{"formula": "Ce2Cu2O2TeS", "sg": "Imma", "xc": "PBEsol", "volume [Å³/atom]": 17.1}
{"formula": "orthorhombic IrPt3W4", "sg": "Fmm2, no. 42", "case": "-1.6% uniaxial strain along [010]", "xc": "r²SCAN", "volume [Å³/atom]": 15.1}